{"formula": "AuHgTe₂", "sg": "P2₁/c", "xc": "the relaxation of a second structure type (r²SCAN+rVV10)", "DFT Eg(chalcopyrite) − Eg(original phase) [eV]": 0.00, "volume change on transformation to the chalcopyrite structure [%]": 16.8}